crystal  space group  system  functional  remark  maximum zone-center phonon frequency (no LO-TO splitting) [cm⁻¹]
thortveitite-type scandium pyrogermanate  -  -  DFT-r2SCAN  without LO-TO splitting  1032
SrMgAgZn  R3m  -  DFT-PBEsol  without LO-TO splitting  271
TlAlPAs  P-4m2  -  DFT-HSE06  without LO-TO splitting  403
Ca3Se2Te  P-3m1, trigonal  at 2 GPa  PET-OMAD-S (machine-learned potential)  without LO-TO splitting  257